Computed values

* MoCl5* + B* → MoCl4* + BCl* step on the (110) surface of Mo: RPBE//rev-vdW-DF2 (remark: this method puts whole depositions too far uphill) ΔE_rxn (species adsorbed separately) -0.90 eV
* the reaction AlH(dmap)* → AlH* + dmap* on Cu(111), dmap: 1-dimethylamino-2-propoxide: rev-vdW-DF2 (remark: this method puts whole depositions too far uphill) ΔE_rxn (species adsorbed separately) 1.37 eV
* elementary step Ru(cyclo[CCH2CH2CHCHCH2CH2CH])(CO)3(ads) → Ru(CO)3(ads) + cyclo[CCH2CH2CHCHCH2CH2CH](ads) on the Ru(0001) surface: optB88-vdW//rev-vdW-DF2 (remark: this method puts whole depositions too far uphill; a ligand is bound by another atom than usual) ΔE_rxn (species adsorbed separately) -0.30 eV
* amorphous HfO2 film surface with an areal OH density of 6.7/nm², reaction O-[C8H11O2Si]* + Hf(NMe2)4 → O-Hf(NMe2)3* + [C8H11O2Si]NMe2* (Hf(NMe2)4 = tetrakis(dimethylamido)hafnium) at a full inhibitor layer of trimethoxy(phenyl)silane (bound by SiPh(OMe)3 + H* → SiC8H11O2* + CH4O; 2.5 per nm²), less one molecule per cell,, supercell area of 1.19 nm²: r2SCAN+rVV10 (remark: not checked against measurements; one patch of a glass that a learned potential made; the reference layer relaxed to a lower form) ΔE_rxn (separated reactants → adsorbed products) 0.00 eV